Simulation summary

We ran HISS on the point defect Ag_Hf in ordered Hf0.5Zr0.5O2 in Pc (total magnetization (μB): 1 for q = 0, 0 for q = -1) (remark: such values missed their lab check) and found that its relaxation energy in charge state 0, from the equilibrium geometry of charge state -1 is 1.14 eV, its Huang–Rhys factor S for relaxation in charge state 0 from the geometry of charge state -1 is 26, its effective mode energy in charge state 0, one-dimensional 0/-1 configuration coordinate is 37 meV, its relaxation energy in charge state -1, from the equilibrium geometry of charge state 0 is 1.45 eV, its Huang–Rhys factor S for relaxation in charge state -1 from the geometry of charge state 0 is 32 and its effective mode energy in charge state -1, one-dimensional 0/-1 configuration coordinate is 41 meV.

We ran DD-r²SCAN on the point defect As_Zn in ZnO (zinc(II) oxide) (total magnetization (μB): 1 for q = +2, 0 for q = +1) (remark: one charge is never the lowest (negative U); such values missed their lab check) and found that its relaxation energy in charge state +2, from the equilibrium geometry of charge state +1 is 1.42 eV and its relaxation energy in charge state +1, from the equilibrium geometry of charge state +2 is 1.49 eV.

When the point defect V_O in α-beryllia (total magnetization (μB): 1 for q = -1, 0 for q = -2) is calculated with HISS (remark: one charge is never the lowest (negative U); such values missed their lab check), the relaxation energy in charge state -1, from the equilibrium geometry of charge state -2 is 1.97 eV, the Huang–Rhys factor S for relaxation in charge state -1 from the geometry of charge state -2 is 31, the effective mode energy in charge state -1, one-dimensional -1/-2 configuration coordinate is 58 meV, the relaxation energy in charge state -2, from the equilibrium geometry of charge state -1 is 2.26 eV, the Huang–Rhys factor S for relaxation in charge state -2 from the geometry of charge state -1 is 35 and the effective mode energy in charge state -2, one-dimensional -1/-2 configuration coordinate is 58 meV.

When the point defect Zn_Ti in rutile titania in P4_2/mnm (N↑ − N↓ equivalent to 0 μB at q = 0 and 1 μB at q = -1, higher-lying local minimum at q = -1) is calculated with DD-r²SCAN (remark: one charge is never the lowest (negative U); depends on the cell's size; such values missed their lab check), the relaxation energy in charge state -1, from the equilibrium geometry of charge state 0 is 0.46 eV.

When the C_i-Zn_Si complex in Si (silicon) (N↑ − N↓ equivalent to 0 μB at q = 0 and 1 μB at q = -1, higher-lying local minimum at q = -1) is calculated with HISS (remark: it has rearranged away from the named sites; the same atoms are lower as another defect; one charge would lose its carrier to a band; such values missed their lab check), the relaxation energy in charge state 0, from the equilibrium geometry of charge state -1 is 0.11 eV, the Huang–Rhys factor S for relaxation in charge state 0 from the geometry of charge state -1 is 9.2, the effective mode energy in charge state 0, one-dimensional 0/-1 configuration coordinate is 11 meV, the effective mode energy in charge state -1, one-dimensional 0/-1 configuration coordinate is 12 meV and the emission FWHM at 0 K for hole capture in charge state -1 is 0.08 eV.

We ran HISS on Al on Hf's site next to a vacancy of O in monoclinic HfO2 in P21/c (on the O site with 3 Hf neighbours at a mean 2.08 Å, net spin 1 μB at charge 0 and 0 μB at charge -1, in a metastable form at charge -1) (remark: such values missed their lab check) and found that its relaxation energy in charge state 0, from the equilibrium geometry of charge state -1 is 1.12 eV, its Huang–Rhys factor S for relaxation in charge state 0 from the geometry of charge state -1 is 34, its effective mode energy in charge state 0, one-dimensional 0/-1 configuration coordinate is 27 meV, its relaxation energy in charge state -1, from the equilibrium geometry of charge state 0 is 0.99 eV, its Huang–Rhys factor S for relaxation in charge state -1 from the geometry of charge state 0 is 31 and its effective mode energy in charge state -1, one-dimensional 0/-1 configuration coordinate is 25 meV.

We ran HSE on the V_O-C_O complex in β-gallium(III) oxide (O sites: CN = 3 to Ga, d_avg = 1.91 Å, and CN = 4 to Ga, d_avg = 2.01 Å, M = 1 μB (q = +1), 0 μB (q = 0), metastable at q = +1) (remark: one charge is never the lowest (negative U); such values missed their lab check) and found that its relaxation energy in charge state +1, from the equilibrium geometry of charge state 0 is 1.17 eV, its Huang–Rhys factor S for relaxation in charge state +1 from the geometry of charge state 0 is 32, its effective mode energy in charge state +1, one-dimensional +1/0 configuration coordinate is 31 meV, its relaxation energy in charge state 0, from the equilibrium geometry of charge state +1 is 1.33 eV, its Huang–Rhys factor S for relaxation in charge state 0 from the geometry of charge state +1 is 32 and its effective mode energy in charge state 0, one-dimensional +1/0 configuration coordinate is 37 meV.

When the point defect Mo_Ga in GaP (gallium(III) phosphide) (total magnetization (μB): 2 for q = +1, 1 for q = 0) is calculated with HSE (remark: such values missed their lab check), the relaxation energy in charge state +1, from the equilibrium geometry of charge state 0 is 0.09 eV, the Huang–Rhys factor S for relaxation in charge state +1 from the geometry of charge state 0 is 3.4, the effective mode energy in charge state +1, one-dimensional +1/0 configuration coordinate is 23 meV, the relaxation energy in charge state 0, from the equilibrium geometry of charge state +1 is 0.09 eV, the Huang–Rhys factor S for relaxation in charge state 0 from the geometry of charge state +1 is 3.4 and the effective mode energy in charge state 0, one-dimensional +1/0 configuration coordinate is 23 meV.